Calculated properties

a Ga dangling bond (backed by three As) near the interface of Al2O3 on In0.5Ga0.5As(110) (1.1 Å into the In0.5Ga0.5As from interface 1, the upper (110) face of In0.5Ga0.5As against Al2O3) was studied in HSE06 hybrid DFT (remark: one site in one model; one charge is only metastable; this method failed its lab check on Si and SiC), where its (+1/0) charge transition level above the VBM of In0.5Ga0.5As equals 1.02 eV, its (+1/-1) charge transition level above the VBM of In0.5Ga0.5As equals 0.93 eV and its (0/-1) charge transition level above the VBM of In0.5Ga0.5As equals 0.83 eV.